Computed values

Within r2SCAN, trigonal Ba₃Ir₂O₉ in #164 is found to have a net spin moment of 0.0 Bohr magnetons per atom. Au2Ti4N3 in P-3m1 was studied in a learned potential, on a structure that the potential relaxed and DFT didn't, where its V_MLIP (MLIP-relaxed geometry, not DFT-relaxed) equals 11.89 Å³ per atom, its ΔE_f with both energy and relaxation from an ML potential instead of DFT equals -1.305 eV atom⁻¹ and its MLP-predicted formation energy with respect to competing phases for a structure relaxed by the MLP only, without DFT equals 44 meV per atom. Within r2SCAN+rVV10, orthorhombic BC₅Cs₅ in #20 (NSP calculation) is found to have a density of 2.46 g cm⁻³, a cohesive energy of 4.49 eV atom⁻¹ and a N(E_F) of 0.488 per eV per atom. tetragonal BeNNa in #129 was studied in r2SCAN, where its shear modulus of elasticity equals 52 GPa and its modulus of elasticity equals 118 GPa. tetragonal Ag₁₅CuN₃₂NbP₁₅ in #82 was studied in r2SCANh, where its volume equals 11 Å³ per atom. The (121) surface of LiRh4InGa4 in P4/m was studied in r2SCAN+rVV10, where its surface energy σ equals 1.5 J/m². MnVW4Se12 in P-6 was studied in r2SCAN+rVV10, where its density equals 8.02 g cm⁻³, its E_compound − E_competing phases equals 44 meV per atom and its cohesive energy equals 4.76 eV atom⁻¹. tetragonal AgAu₁₁Cu₁₀Pd₂ in #123 was studied in r2SCAN, where its formation enthalpy equals -0.1 eV atom⁻¹. Within r2SCAN+rVV10, MgIn2Te3 in R3m is found to have a net spin moment of 0.0 Bohr magnetons per atom. Within r2SCAN, hexagonal C₃Ta₄ in #194 is found to have a K_0 of 297 GPa. Within r2SCAN, cubic IrReSi₂ in #225 is found to have a formation enthalpy of -0.4 eV atom⁻¹. Within r2SCAN+rVV10, MgHgZn2Se4 in I-42m is found to have a volume of 25 Å³ per atom. triclinic magnesium molybdate in #2 was studied in r2SCAN+rVV10, where its shear modulus of elasticity equals 33 GPa and its modulus of elasticity equals 86 GPa. orthorhombic CrHfLiS₄ in #74 was studied in r2SCAN, where its K_0 equals 64 GPa. Ba2La5As3S4 in R3m was studied in r2SCAN, where its K_0 equals 65 GPa. monoclinic BeCu₂SiTe₄ in #7 was studied in r2SCAN+rVV10, where its density equals 5.67 g cm⁻³, its E_compound − E_competing phases equals 13 meV per atom and its cohesive energy equals 3.56 eV atom⁻¹. orthorhombic Br₂O₂SmY in #51 was studied in r2SCAN, where its r2SCAN-calculated ε_inf equals 3.85. Within r2SCAN, tetragonal CsPt₄Si₄ in #87 is found to have a calculated band gap E_g of 0.0 eV. Within LDA, monoclinic Au₁₂Pt₄₆V₅ in #12 is found to have a net spin moment of 0.0 Bohr magnetons per atom. Within r2SCAN, monoclinic lanthanum oxysulphate in #15 is found to have a self-trapping energy E_ST of a hole of 0.77 eV and a STH level depth of 2.15 eV. Within r2SCAN+rVV10, GdBi18Sb5Se36 in Pm is found to have a volume of 29 Å³ per atom. orthorhombic AsBO₆Si in #19 was studied in r2SCAN+rVV10, where its density equals 3.24 g cm⁻³, its E_compound − E_competing phases equals 29 meV per atom and its cohesive energy equals 5.67 eV atom⁻¹. Within r2SCAN, the (101) orthorhombic Ge₅Ru₃Tm₂ surface in #72 is found to have a workfunction of 4.2 eV. Within r2SCAN, tetragonal Fe₉LaSi₄ in #140 is found to have a highest magnetic moment on any atom of 2.57 Bohr magnetons, a μ_0M_s of 1.33 T, a magnitude of the spin polarization at the Fermi level of 5 % and an energy advantage of parallel spin alignment over the best alternative arrangement of 6 meV per magnetic atom.